- monoclinic HgTlInPbBr<sub>4</sub> (No. 8): HSE06 (remark: doubtful: it includes the strain energy of another functional's geometry) energy of mixing from HgTl2PbBr4 and HgIn2PbBr4 in the C2/m structure 0.222 meV/atom